## aluminium (Fm-3m, #225), defect pair of manganese and off-center fluorine, each replacing one aluminum atom,, cell with 108 lattice sites, actual separation 3.51 Å, nominal site separation 4.88 Å, 2 bridging host atoms, F 3-fold coordinated to Al
RPBE on rescaled r2SCAN geometries results
remark: the same calculation in r2SCAN missed its lab check on indium's pairs in Cu and Ag; may include binding to the vacancy beside F; may not be converged with the k-mesh
binding energy of the complex (positive if association is favoured): 0.035 eV

## freestanding (-111)-oriented monoclinic ZrO₂ (P21/c) thin film with a thickness of 6 cation layers, 2×1 surface cell, unpassivated surfaces, 2 Y_Zr and 1 V_O per 89 Å² supercell, dopants in the first (outermost) cation layer
r2SCAN+rVV10 results
remark: not checked against measurements
mean bond-vector displacement upon doping in cation plane 1 from the face nearest the dopants: 0.26 angstrom
mean bond-vector displacement upon doping in cation plane 2 from the face nearest the dopants: 0.07 angstrom
mean bond-vector displacement upon doping in cation plane 3 from the face nearest the dopants: 0.02 angstrom
mean bond-vector displacement upon doping in cation plane 4 from the face nearest the dopants: 0.01 angstrom
mean bond-vector displacement upon doping in cation plane 5 from the face nearest the dopants: 0.00 angstrom
mean bond-vector displacement upon doping in cation plane 6 from the face nearest the dopants: 0.00 angstrom

## the reaction NH3* → NH2* + H* on Ir(111) precovered with 9.7 O per nm², 1.03 nm² cell
harmonic transition-state theory on rev-vdW-DF2 results
remark: this method missed its lab check on clean surfaces' barriers; the layer rearranges into a higher form than its reference, and a lower one may exist; the barrier may be too high, as the path starts above the reactants' lowest state; the search may have missed a lower arrangement of the layer
decadic logarithm of the forward rate coefficient in s⁻¹ at 200 °C: -5.1
decadic logarithm of the forward rate coefficient in s⁻¹ at 300 °C: -2.0
decadic logarithm of the forward rate coefficient in s⁻¹ at 400 °C: 0.3
log10 kb (s⁻¹ per site, unit coverages) at 300 °C: 10.4

## polar Pca2₁ phase of ZrO₂ with 6.25 cat.% Nd and compensating vacancies on 1.56% of O sites, (111) film, +2% biaxial strain, Zr₃₀Nd₂O₆₃ SQS cell, single domain, axis 1 = long axis, axis 3 ∥ P (fluorite reference)
r2SCAN results
remark: not checked against measurements
elastic stiffness constant C44: 71 GPa
elastic stiffness constant C55: 43 GPa
elastic stiffness constant C66: 78 GPa

## monoclinic zirconium(IV) oxide, Y_Zr–Y_Zr center, defect charge of 0
r2SCAN results
q_Bader(Zr) for one atom 4.5 Å from the defect center: 2.66 e
q_Bader(Zr) for one atom 4.6 Å from the defect center: 2.66 e
q_Bader(O) for one atom 5.7 Å from the defect center: -1.31 e

## amorphous In-Zn oxide (In:Zn = 1:3), O atom (neighbours Zn at 2.05 Å (which has 4 O), In at 2.07 Å (5 O), In at 2.15 Å (5 O), In at 2.39 Å (5 O); 3.62 Å from the defect) at an O vacancy holding one H (charge -1; as H on metal; the missing O was bonded to 2 In and 2 Zn; nearest metals Zn at 1.9 Å, In at 1.9 Å, Zn at 2.1 Å, In at 2.4 Å and Zn at 2.7 Å)
r2SCAN ΔSCF results
remark: not checked against measurements; a learned potential made the glass; it may ionize in a larger cell; metals trap two of the electrons, and in HSE06 such forms are almost never as stable as charge +1; without the cell's charged background, about 0.2 eV higher per unit of positive charge
ΔBE(O 1s) relative to the O mean in the defect-free film: -0.01 eV

## BH₃* → BH₂* + H* on Mo(110) already carrying 6.2 × 10¹⁴ I adatoms/cm², 1.12 nm² of surface per periodic cell
rev-vdW-DF2 results
remark: this method missed its lab check on clean surfaces' barriers; any barrier to entering the layer is left out
apparent activation barrier, referenced to the gas-phase reactant: -1.86 eV

## Ru(0001) surface with a 1/4 ML p(2×2) oxygen adlayer in hcp hollow sites, Cl atom (bonded to S; one of 2 alike) of intact adsorbed SOCl2, coverage 0.99 × 10¹⁴ cm⁻²
RPBE ΔSCF on r2SCAN+rVV10 geometries results
remark: not checked against measurements; at best metastable, as a reacted form is lower
ΔBE(Cl 2p3/2) vs. Cl bonded to S in SOCl₂(g) (adsorbate-free surface work function Φ added): -3.03 eV

## amorphous InGaO_x (In/Ga = 2/1), In atom (with a share of the trapped electrons; neighbours O at 2.17, 2.20, 2.23 and 2.44 Å; nearest metal In at 2.83 Å; 1.68 Å from the defect) at an O vacancy (charge 0; the missing O was bonded to 2 In and 1 Ga; nearest metals In at 1.7 Å, In at 1.9 Å, Ga at 2.0 Å, In at 3.6 Å and In at 3.8 Å)
r2SCAN results
remark: not checked against measurements; a learned potential made the glass; with the core hole its sign may differ
In 1s BE shift (initial state only) vs. mean In BE of the defect-free film: 0.30 eV
defect-induced initial-state shift in the In 1s binding energy of the same atom: 0.24 eV

## single Bi adatom on Cl-terminated Si(111) (one Cl per surface Si atom)
PBEsol results
remark: the same calculation in r2SCAN+rVV10 missed its lab check on metal adatoms; the adatom is metastable, as it's lower once it enters or rearranges the surface
energy change on adsorbing an isolated atom on the surface (negative if bound): -0.077 eV

## beta-trisilicon tetranitride (P6₃/m, #176), C_Si–Ti_Si center, total magnetic moment 0 μB for q = 0 and 1 μB for q = -1, metastable configuration at q = 0
HISS results
remark: such values missed their lab check
emission FWHM at 0 K for electron capture in charge state 0: 0.62 eV
emission FWHM at 0 K for hole capture in charge state -1: 0.60 eV

## diamond-cubic germanium, N_Ge–V_Ge center, at the measured lattice, charge -2, spin 1/2, about Cs symmetry, nucleus: N with 3 Ge at 1.94 to 1.95 Å, part of the defect, 4.18 Å from the atom with the most spin
HSE06 results
remark: probably depends on the cell's size; sensitive to the k-mesh
¹⁴N A-tensor eigenvalue of smallest magnitude: 0.00 MHz
principal component of A(¹⁴N) with the second-largest magnitude: -0.08 MHz
largest-magnitude principal value of the ¹⁴N hyperfine tensor: 0.47 MHz
core-polarization correction to the ¹⁴N Fermi-contact hyperfine coupling: -0.18 MHz

## near-interface N vacancy in SiO₂/GaN(1-100), in the GaN, 0.5 Å away from interface 1, site bonded to 3 gallium and 1 silicon atoms
HSE06 results
remark: one site in one model; includes a wider rearrangement of the stack; the carrier is trapped on other atoms nearby; this method missed its lab check
defect level (0/-1) above EV of a-SiO₂: 3.88 eV
thermodynamic transition level (0/-1), energy below the conduction band minimum of amorphous SiO₂: 3.60 eV

## surface reaction cyclo[C(O)CH₂CH₂CHCHCH₂CH₂CH](ads) → cyclo[C(O)CH₂CH₂CCHCH₂CH₂CH](ads) + H(ads) on Pt(111)
RPBE//rev-vdW-DF2 results
barrier height from the adsorbed reactant to the transition state: 0.84 eV

## second intermediate in the aqueous cleavage of the Si-Si bond of Si(SiH3)3-SiH3 (a cluster model of silicon) by water (helped by H3PO4), 3 further explicit waters, etchant at 1 mol/L, associative path; at this point: with the bond broken and a new group on the center
ωB97M-V/SMD//B3LYP-D4 results
intrinsic atomic orbital partial charge on the central silicon atom: 0.46 e
IAO charge on the leaving Si: -0.19 e
WBI(Si–O, new bond): 0.70

## titanium(III) nitride (Fm-3m, #225), sheared along [1-10] on (111), cell otherwise free to relax
r2SCAN results
remark: past the first instability in r2SCAN
min. Ti-N distance at max. stress (neighbors defined at zero strain): 1.99 angstrom
d_max(Ti–N) at peak stress over pairs that are neighbors at zero strain: 2.38 angstrom

## OH-terminated m-HfO₂(-111) (terminal OH: 2.3 nm⁻², bridging OH: 2.3 nm⁻²), F atom (bonded to Ti; accepting an H bond from O; one of 2 alike) of intact adsorbed TiF4, coverage 0.76 × 10¹⁴ cm⁻²
PBEsol ΔSCF on r2SCAN+rVV10 geometries results
remark: its lab check passed, but had no case like this
F 1s core ionization energy (relative to the vacuum level of the surface with no adsorbate, calibrated using one experimental peak): 689.77 eV

## interstitial C near the interface of Al2O3 on 4H-SiC(0001), 0.6 Å into the amorphous Al2O3 from interface 2, the C face, (000-1), of 4H-SiC against Al2O3, bonded to 1 C + 1 O at charge +2, bonded to 1 Al + 1 C + 1 O at charge -4
TASK results
remark: one site in one model; a metastable level in HSE06; the same calculation in HSE06 missed its lab check
(+2/+1) charge transition level above the VBM of 4H-SiC: 0.51 eV

## H interstitial near the Si(001) interface with Al₂O₃, 0.0 Å into the amorphous Al2O3 from interface 2, the lower (001) face of Si against Al2O3, bonded to 1 Si at charge +1, bonded to 1 Si at charge -1
HSE06 results
remark: one site in one model; this method missed its lab check; includes rebonding
mass-weighted structural difference between the equilibrium geometries in charge states +1 and -1: 11.0 amu^½ Å

## dinickel silicide (Pnma, #62), isolated 1.23 nm thick (100) slab, [010] transport at 300 K, 30-atomic-layer slab with two Ni-terminated surfaces, each cleaved 0.63 Å above the underlying Ni layer, from projections onto atom-centered spheres
r2SCAN results
relative contribution of atomic layer 13 from the top (nickel) to the ballistic conductance: 3.8 %
relative contribution of atomic layer 14 from the top (nickel) to the ballistic conductance: 4.1 %
relative contribution of atomic layer 15 from the top (silicon) to the ballistic conductance: 0.5 %

## amorphous GaZnO_x (Ga/Zn = 1/1), Zn atom (bonded to 4 O; 3.15 Å from the defect) at interstitial H (charge -1; as H on metal; nearest metals Zn at 1.6 Å, Ga at 1.8 Å, Zn at 2.4 Å, Ga at 3.0 Å and Zn at 3.1 Å)
r2SCAN results
remark: not checked against measurements; a learned potential made the glass; usually not the lowest form at this charge; without the cell's charged background, about 0.2 eV higher per unit of positive charge; with the core hole its sign may differ
Zn 1s BE shift (initial state only) vs. mean Zn BE of the defect-free film: 0.24 eV
defect-induced initial-state shift in the Zn 1s binding energy of the same atom: -0.20 eV

## rutile SnO2 (P42/mnm), Tc on Sn's site, charge 0, spin 3/2, about D2h symmetry, nucleus: O with 3 Sn at 2.06 Å, 4.26 Å from the atom with the most spin, mean of 8 alike
r2SCAN on HSE06 geometries results
quadrupolar coupling constant χ of oxygen-17: 6.40 MHz
∫(ρ↑ − ρ↓) dV over the atom's Voronoi cell: 0.002 electrons

## elementary step HCHO* → HCO* + H* on the N-terminated (10-11) surface of ε-phase TaN
harmonic transition-state theory on r2SCAN+rVV10//rev-vdW-DF2 results
remark: the same calculation in rev-vdW-DF2 missed its lab check on barriers
decadic logarithm of the forward rate coefficient in s⁻¹ at 200 °C: 6.8
decadic logarithm of the forward rate coefficient in s⁻¹ at 300 °C: 7.8
decadic logarithm of the forward rate coefficient in s⁻¹ at 400 °C: 8.6
log10 kb (s⁻¹ per site, unit coverages) at 300 °C: 0.4
log10 of the reactive sticking coefficient at 300 °C: 0.0

## near-interface As dangling bond with two As-Ga back bonds in Al₂O₃/As-terminated GaAs(001), 0.7 Å into the GaAs from interface 1, the upper As-terminated (001) face of GaAs against Al2O3, total charge 0, reaction: among the atoms of As• + HCl, a step that breaks Cl-H and forms As-H and Al-Cl
r2SCAN results
remark: one path at one site in one model; a more direct path may be much lower; not checked against measurements
forward activation energy: 0.18 eV

## one Si atom on defective freestanding ML 1H-WS₂ (single S vacancy in the top plane)
r2SCAN+rVV10 results
remark: barely checked against measurements
adsorption energy E_ads at the most favourable site (referenced to the free atom, positive means bound): 3.75 eV
energy relative to an adatom on the pristine sheet, at its deepest site: -2.42 eV

## clean Si(001)-2×1, strained by +3.0% in its plane, neutral C atom on Si's site, calculated in a cell of 2.51 square nanometers
r2SCAN+rVV10 results
remark: a bare dimer is flat rather than buckled in some state; on this stretched face a flat dimer may be lower
mean length of the C atom's bonds to the host (in the top atomic layer): 1.87 Å
mean length of the C atom's bonds to the host (in the second atomic layer): 2.00 Å
mean length of the C atom's bonds to the host (in the third atomic layer (between the dimer rows)): 2.04 Å
mean length of the C atom's bonds to the host (in the third atomic layer (under a dimer row)): 1.98 Å
mean length of the C atom's bonds to the host (in the fourth atomic layer (between the dimer rows)): 2.05 Å
mean length of the C atom's bonds to the host (in the fourth atomic layer (under a dimer row)): 1.98 Å

## reaction Ti(N(CH3)2)2Cl2* → Ti(CH3NCH2)(N(CH3)2)Cl2* + H* on Si-terminated C54-TiSi2(111) precovered with 8.8 Si per nm², 1.36 nm² of surface per periodic cell
RPBE//rev-vdW-DF2 results
remark: it binds differently on the clean surface
TS energy shift, covered minus clean surface, gas-referenced: 0.04 eV

## vitreous SrTiO₃, reaction Sr-O + NH3 → Sr-NH2 + H-O of one molecule with one Sr-O bond, at one 2.5 Å bond picked as typical, with the attacked Sr bonded to 8 O, and the leaving O to 1 Ti and 4 Sr at angles of 87°, 95°, 104° and 105° to the bond
r2SCAN+rVV10 results
remark: barely checked against measurements; a learned potential made the glass; other bonds change too; probably about 0.2 eV too low, to judge by coupled cluster on molecules; the search is unsure in glasses with a metal; includes the molecule's move from another atom, where it may react more easily; the attacked bond doesn't fully break
reaction barrier measured from the molecule's most stable state beside the bond: 1.38 eV

## InAl₃P₄ (P-43m, #215), B_P, alloy with an ordered atomic arrangement
HSE06 results
ZPL of the conduction-band-to-defect transition (initial charge state -1): 1.24 eV
reorganisation energy λ for electron capture by a centre of charge -1: 0.30 eV
⟨ħω⟩ (e⁻ capture, initial q = -1): 42 meV
Huang–Rhys factor (lower bound) for electron capture in the -1 charge state: 7.3
classical energy barrier to non-radiative electron capture by the defect in charge state -1: 0.73 eV
emission peak energy for radiative electron capture in charge state -1: 0.94 eV

## x = 1.5 composition of a-SiOₓ modeled by Si₄₄O₆₆, reaction Si-O + HCl → Si-Cl + H-O of one molecule with one Si-O bond, at one 1.66 Å bond picked for a low transition state, with the attacked Si bonded to 3 O and 1 Si, and the leaving O to 2 Si at an angle of 121° to the bond, with the molecule beside it, before it reacts
r2SCAN+rVV10 results
remark: the glass is a bond-switching model
Bader charge on the attacked Si atom: 2.26 e
atoms-in-molecules (AIM) net charge of the leaving oxygen: -1.62 e
net atomic charge of the molecule's Cl from Bader analysis: -0.40 e
Bader charge on the transferred H atom: 0.40 e

## gas-phase ligand exchange between In(C₂H₅)(CH₃)₂ and Zn(C₂H₅)₂ to form In(C₂H₅)₂(CH₃) and Zn(C₂H₅)(CH₃)
PBE0-D3(BJ)//ωB97X-D3(BJ) results
remark: not checked against measurements
heat of reaction ΔH at 298 K: -4.5 kJ mol⁻¹

## uncharged 180° domain wall in an SnS-type monolayer of GeSe, at -2% strain along the armchair axis with the other axis held, started on a row with an upper metal, two walls per 10 cells
PBEsol results
remark: not checked against measurements; the walls overlap; the wall may be at a saddle, and functionals differ widely
domain-wall energy per unit length (negative when stripes are favoured): 15.32 meV/Å
polar displacement ratio u_max/u0 (peak between walls over uniform layer): 0.43